Simulation summary

1. an antiparallel bilayer of CdI2-type ZnCl2 sliding from AbC AcB to AbC BaC stacking, sites lettered from the bottom, anions in capitals: r²SCAN+rVV10 (remark: not checked against measurements; rough, as the fitted sliding curve is poor) sliding energy barrier 9.96 meV per unit cell, sliding energy barrier per unit area 0.924 meV/Å²
2. a bilayer of α-In2Se3-type Al2Te3 (fourfold side up) on α-In2Se3-type Al2Te3 (fourfold side down) sliding from AbBcA BaCcB to AbBcA CbAaC stacking, sites lettered from the bottom, anions in capitals: rev-vdW-DF2 (remark: not checked against measurements; sensitive to the choice of valence shells; a change to the β form may be easier than sliding) sliding energy barrier 22.01 meV per unit cell, sliding energy barrier per unit area 1.516 meV/Å²
3. a bilayer of α-In2Se3-type Al2Se3 (fourfold side down) sliding from AbBcA BaAcB to AbBcA CbBaC stacking, sites lettered from the bottom, anions in capitals: DFT (LDA) (remark: not checked against measurements; rough, as the gap is nearly or fully closed; a change to the β form may be easier than sliding) sliding barrier (out of AbBcA BaAcB stacking) 15.05 meV per unit cell, sliding barrier per area (out of AbBcA BaAcB stacking) 1.262 meV/Å², sliding barrier (out of AbBcA CbBaC stacking) 12.28 meV per unit cell